{"formula": "CO2", "sg": "Pbcn", "case": "-2.25% (100) biaxial strain", "xc": "r²SCAN+D3(BJ)", "lowest zone-center optical phonon frequency (negative if imaginary) [cm^-1]": -26.62}
{"formula": "CaPt2ZnGe", "sg": "P4/nmm", "xc": "PBEsol", "lowest zone-center optical phonon frequency (negative if imaginary) [cm^-1]": 49.17}
{"formula": "Co5Fe3", "sg": "Pmmm", "xc": "PET-OMat-S (machine-learned potential)", "lowest zone-center optical phonon frequency (negative if imaginary) [cm^-1]": 65.61}
{"formula": "AuNiIn2", "sg": "P3m1", "xc": "PET-OMat-S (machine-learned potential)", "lowest zone-center optical phonon frequency (negative if imaginary) [cm^-1]": 44.59}
{"formula": "Sr2PdH4", "sg": "I4/mmm", "xc": "SevenNet-l3i5+D3(BJ) (machine-learned potential)", "lowest zone-center optical phonon frequency (negative if imaginary) [cm^-1]": 80.48}
{"formula": "Pu", "sg": "Fddd", "case": "+2.4% (010) biaxial strain", "xc": "r2SCAN", "remark": "doubtful", "lowest zone-center optical phonon frequency (negative if imaginary) [cm^-1]": 115.0}
{"formula": "VAlO3", "sg": "P63/mmc", "xc": "MACE-MPA-0 (machine-learned potential)", "lowest zone-center optical phonon frequency (negative if imaginary) [cm^-1]": 106.3}
{"formula": "AuPbBi", "sg": "F-43m", "xc": "MACE-MPA-0 (machine-learned potential)", "lowest zone-center optical phonon frequency (negative if imaginary) [cm^-1]": 63.40}
{"formula": "BeHgZn8Se6Te4", "sg": "C2", "xc": "PET-OMat-S (machine-learned potential)", "lowest zone-center optical phonon frequency (negative if imaginary) [cm^-1]": 28.81}
{"formula": "La3Pd2Ge2", "sg": "Immm", "xc": "HSE06", "lowest zone-center optical phonon frequency (negative if imaginary) [cm^-1]": 34.27}
{"formula": "LiAl2B6", "sg": "P6/mmm", "xc": "PBEsol", "lowest zone-center optical phonon frequency (negative if imaginary) [cm^-1]": 270.5}
{"formula": "YAl2CNO", "sg": "R-3m", "xc": "MACE-MPA-0+D3(BJ) (machine-learned potential)", "lowest zone-center optical phonon frequency (negative if imaginary) [cm^-1]": 90.23}
{"formula": "C23H12F3NO6Se4", "sg": "P-1", "xc": "rVV10", "lowest zone-center optical phonon frequency (negative if imaginary) [cm^-1]": 24.11}
{"formula": "tetragonal CHN", "sg": "I4mm", "case": "at 2 GPa", "xc": "PET-OMat-S+D3(BJ) (machine-learned potential)", "lowest zone-center optical phonon frequency (negative if imaginary) [cm^-1]": 232.8}
{"formula": "P8Se11O", "sg": "P1", "xc": "MACE-MPA-0+D3(BJ) (machine-learned potential)", "lowest zone-center optical phonon frequency (negative if imaginary) [cm^-1]": 21.81}
{"formula": "Tl2LiAlH6", "sg": "Fm-3m", "xc": "PBEsol", "lowest zone-center optical phonon frequency (negative if imaginary) [cm^-1]": 49.65, "ε∞ (isotropic average)": 7.919, "threshold energy for strong absorption (10 per micrometer) [eV]": 2.861, "reflectance (589 nm) [%]": 29.00, "optical constant n at 589 nm": 3.332, "imaginary refractive index (589 nm)": 0.070}
{"formula": "La3AsS3", "sg": "P21/m", "xc": "PBEsol", "lowest zone-center optical phonon frequency (negative if imaginary) [cm^-1]": 29.26}
{"formula": "Ti2N2S", "sg": "Cmc21", "case": "+1% uniaxial strain along [001]", "xc": "r2SCAN", "lowest zone-center optical phonon frequency (negative if imaginary) [cm^-1]": 76.92, "ε∞ (isotropic average)": 7.159, "polarization-averaged long-wavelength refractive index": 2.676}
{"formula": "Al3W3Mo2", "sg": "Cmm2", "xc": "MACE-MPA-0 (machine-learned potential)", "lowest zone-center optical phonon frequency (negative if imaginary) [cm^-1]": -82.58}
{"formula": "Y2AuCd", "sg": "Fm-3m", "xc": "BLYP", "lowest zone-center optical phonon frequency (negative if imaginary) [cm^-1]": 37.92}
{"formula": "CdHg2ZnS4", "sg": "P3m1", "xc": "r2SCAN", "lowest zone-center optical phonon frequency (negative if imaginary) [cm^-1]": 20.58}
{"formula": "MgBH5", "sg": "C2/c", "xc": "SevenNet-l3i5 (machine-learned potential)", "lowest zone-center optical phonon frequency (negative if imaginary) [cm^-1]": -91.24}
{"formula": "Rb2SrSn2Te4", "sg": "C2/m", "xc": "MACE-MPA-0 (machine-learned potential)", "lowest zone-center optical phonon frequency (negative if imaginary) [cm^-1]": 23.89}
{"formula": "Fe5GaSn2", "sg": "P4/mmm", "xc": "SevenNet-0 (machine-learned potential)", "lowest zone-center optical phonon frequency (negative if imaginary) [cm^-1]": -90.88}